crystal, space group, system, theory, result, measured
rhombohedral Ge₂ClF₇, R3m, -, r2SCAN+D4, density 2.86 g/cc; E_hull (compound itself excluded from the hull) 27 meV/atom, -
trigonal Cs₂La(N₃)Te₂, P3̄m1, -, r2SCAN meta-GGA, density 4.06 g/cc; E_hull (compound itself excluded from the hull) 79 meV/atom; cohesive energy of the solid 3.99 eV atom⁻¹, -
hexagonal LuCo₅, P6/mmm, -, r2SCAN meta-GGA, density 9.68 g/cc; cohesive energy of the solid 4.76 eV atom⁻¹; density of states at the Fermi energy 0.86 per eV per atom, -
trigonal NaSrAu₂Sb₂, P3m1, non-spin-polarized, r2SCAN+rVV10, density 8.18 g/cc; cohesive energy of the solid 3.37 eV atom⁻¹; density of states at the Fermi energy 0.39 per eV per atom, -
orthorhombic AlMoO₄, Cmmm, -, r2SCAN+U, density 5.17 g/cc, -
orthorhombic KCuO, Cmcm, -, DFT (PBE), density 2.94 g/cc; cohesive energy of the solid 3.48 eV atom⁻¹, "KCuO (KAgO type, I-4m2): density = 3.32 g/cm³ (X-ray density)"
CsMnO2(OH), Cmcm, -, r2SCAN+U, density 4.61 g/cc; E_hull (compound itself excluded from the hull) 122 meV/atom, -
tetragonal MnRuO₄, I4₁md, -, r2SCAN meta-GGA, density 6.16 g/cc; E_hull (compound itself excluded from the hull) 3 meV/atom; cohesive energy of the solid 5.08 eV atom⁻¹; density of states at the Fermi energy 0.15 per eV per atom, -
tetragonal BeMoO₄, I4̄, -, r2SCAN+U, density 2.46 g/cc; E_hull (compound itself excluded from the hull) 15 meV/atom, -
orthorhombic LuOBr, Pmmn, -, r2SCAN meta-GGA, density 6.41 g/cc; E_hull (compound itself excluded from the hull) 31 meV/atom; cohesive energy of the solid 5.96 eV atom⁻¹, -
cubic Rb₂NaCrCl₆, Fm3̄m, -, r2SCAN+U+rVV10, density 3.00 g/cc; E_hull (compound itself excluded from the hull) -9 meV/atom, -
cubic Na₇Au, Fm3̄m, -, DFT (PBE), density 2.44 g/cc; E_hull (compound itself excluded from the hull) 67 meV/atom; cohesive energy of the solid 1.37 eV atom⁻¹; density of states at the Fermi energy 0.37 per eV per atom, -